Calculated properties

gaseous SiMe2(NH2)2⁺ (doublet, cation of: diaminodimethylsilane) was studied in ωB97X-D3(BJ), where its Si(center)–C(ligand) distance equals 1.832 angstrom, its Si(center)–N(ligand) distance equals 1.766 angstrom, its bond angle ∠(C–Si–C) equals 120 degrees, its C–Si–N angle equals 111 degrees and its bond angle ∠(N–Si–N) equals 89 degrees.

the transition state of the gas-phase reaction Al(CH3CH(CH3)O)(CH3)2 + Si(NH2)4 → Al(CH3CH(CH3)O)(CH3)(NH2) + Si(CH3)(NH2)3 (singlet path; second reactant: a molecular model of an amino group; surface modeled: silicon nitride) was studied in ωB97X-D3(BJ) (remark: another of the model's groups binds in the highest saddle, which may lie too low), where its forming Si–C bond length equals 2.53 angstrom and its MBO(Si···C) for the bond being formed equals 0.34.

Within B3LYP-D4/C-PCM, the first transition state in the aqueous cleavage of the Si-C bond of Si(OH)3-CH2SiH3 (a cluster model of SiC or SiCO) by HF2⁻ (no further explicit waters, etchant at 1 mol/L, associative path; at this point: Si-F forms) is found to have a silicon–carbon separation along the bond to the leaving group of 1.863 angstrom, an imaginary-mode frequency νi (magnitude) of 128 cm^-1, a forming Si–F bond distance of 2.142 angstrom and an entering group–reaction centre–leaving group angle of 84 degrees.

gaseous SiMe(NMe2)2⁻ (singlet, anion of: bis(dimethylamido)(methyl)silicon) was studied in ωB97X-D3(BJ), where its Si(center)–C(ligand) distance equals 1.946 angstrom, its shortest central atom–ligand distance d(Si–N) equals 1.805 angstrom, its longest Si–N distance from the central atom to a ligand equals 1.857 angstrom, its narrowest C–Si–N angle equals 97 degrees, its largest ∠C–Si–N equals 100 degrees and its bond angle ∠(N–Si–N) equals 98 degrees.